The (101) surface of Zr4PtSi (space group P4/mcc) (8.3 Å film) was studied in GGA-PBEsol, where its work function equals 3.7 eV.